DFT results

- SrAg2GeS4 in I222, #23: Boltzmann equation in r²SCAN r2SCAN BTE mode-averaged phonon linewidth normalized by frequency at room temperature 9.40 %
- In3O4 in Fd-3m: Boltzmann equation in r²SCAN r2SCAN BTE mode-averaged phonon linewidth normalized by frequency at room temperature 14.56 %
- ordered SiTe0.875Se0.125 in R3m, #160: Boltzmann equation in r²SCAN+rVV10 r2SCAN BTE mode-averaged phonon linewidth normalized by frequency at room temperature 2.07 %
- Sn5Te6 in C2/m, #12, temperature: 300: Boltzmann equation in r²SCAN r2SCAN BTE mode-averaged phonon linewidth normalized by frequency at room temperature 3.92 %
- Rb4CdBr6 in R-3c: Boltzmann equation in r²SCAN r2SCAN BTE mode-averaged phonon linewidth normalized by frequency at room temperature 7.41 %
- Ag2GeTe2Se in Cmc21: Boltzmann equation in r²SCAN r2SCAN BTE mode-averaged phonon linewidth normalized by frequency at room temperature 8.29 %
- Li3La7Fe2O16 in Cm, #8: Boltzmann equation in r²SCAN r2SCAN BTE mode-averaged phonon linewidth normalized by frequency at room temperature 14.30 %
- InV2O5 in C2/c, #15, temperature: 300, grain: 50: Boltzmann equation in r²SCAN r2SCAN BTE mode-averaged phonon linewidth normalized by frequency at room temperature 2.36 %, Wigner coherence term as a fraction of the total lattice thermal conductivity at room temperature (r2SCAN, Boltzmann transport) 8.79 %